Computed values

Formula & System & Method & Remark & Result \\
\hline
complex of one oxygen vacancy and 2 fluorine atoms near the m-HfO$_2$(001)/a-SiO$_2$ interface & 0.6 Å from interface 1 on the amorphous SiO$_2$ side & HISS & one site in one model; not checked against measurements & binding energy (positive if bound) relative to 2 free F atoms (charge +2 before and after) 4.71 eV; binding energy (positive if bound) relative to 2 free F atoms (charge +1 before and after) 8.51 eV; binding energy (positive if bound) relative to 2 free F atoms (charge 0 before and after) 11.26 eV; binding energy (positive if bound) relative to 2 free F atoms (charge -1 before and after) 11.03 eV; binding energy (positive if bound) relative to 2 free F atoms (charge -2 before and after) 12.22 eV; binding energy (positive if bound) relative to 2 free F atoms (Fermi level at the VBM of monoclinic HfO2) 4.71 eV \\
V_O–2F complex near the a-Al$_2$O$_3$/β-Ga$_2$O$_3$($\bar{2}$01) interface & 1.1 Å from interface 1 on the β-Ga$_2$O$_3$ side & HSE06 & one site in one model; includes a wider rearrangement of the stack; not checked against measurements & binding energy (positive if bound) relative to 2 free F atoms (charge +2 before and after) 6.65 eV; binding energy (positive if bound) relative to 2 free F atoms (Fermi level at the VBM of β-Ga2O3) 6.65 eV; binding energy (positive if bound) relative to 2 free F atoms (Fermi level at mid-gap of β-Ga2O3) 6.65 eV \\